Q: What does DFT (LDA) give for Pb2ZrSnO6 (P4mm)?
A: The mean electron mass is 0.34 electron masses.

Task: estimate the DFT-PBEsol result for orthorhombic HfTi3 (No. 44) (uniaxial strain ε = +2.4% along [100]).
Answer: volume 18 Å³ per atom

Task: estimate the DFT-PBE result for Ag8O3S (P-42m) (remark: doubtful: the gap is so narrow that the bands may be inverted).
Answer: mean electron mass 0.43 electron masses

Task: estimate the MACE-MPA-0 (machine-learned potential) result for monoclinic HfZr5N6 (No. 12) ([010]–[001] shear strain: +4.5%).
Answer: energy relative to the unstrained cell 9.871 meV/atom and shear stress 5.822 GPa

Q: What does DFT-PBEsol give for monoclinic Al2ScInN4 (No. 10) (uniaxial strain ε = +1.6% along [001])?
A: The energy relative to the unstrained cell is 3.017 meV/atom and the uniaxial stress, positive in tension is 6.058 GPa.

Q: What does PET-MAD-S 1.6+D3(BJ) (machine-learned potential) give for cubic Li2CuSb (No. 216) ((001) in-plane biaxial strain of +1%) (remark: without LO-TO splitting)?
A: The top optical phonon is 365 cm⁻¹.

Q: What does MACE-MPA-0 (machine-learned potential) give for rhombohedral Zn5STe4 (No. 160)?
A: The volume is 28 Å³ per atom.

Q: What does rev-vdW-DF2 give for orthorhombic TiTaSiGe (No. 47)?
A: The energy of formation is -0.3 eV per atom.

Task: estimate the DFT-PBE result for orthorhombic Al2B2N3As (No. 25).
Answer: mean electron mass 0.33 electron masses

Task: estimate the PBE+U result for orthorhombic Na3Ca2VO6 (No. 70).
Answer: largest spin moment on one atom 0.000 μB

Q: What does DFT-PBE give for monoclinic NaLiVO2 (No. 8) (uniaxial strain ε = +0.75% along [010])?
A: The lattice constant a is 5.167 Å, the lattice constant b is 2.979 Å, the lattice constant c is 8.165 Å, the density is 2.983 g/cm³, the mean distance to the nearest neighbour is 2.076 Å and the shortest distance from Li to its first shell of neighbours is 1.978 Å.

Q: What does DFT-PBEsol give for orthorhombic Ge2Si (No. 74) ([001]–[100] shear strain: +1.5%)?
A: The hole mass (harmonic mean over directions) is 0.113 m_e, the energy relative to the unstrained cell is 1.012 meV/atom and the shear stress is 0.992 GPa.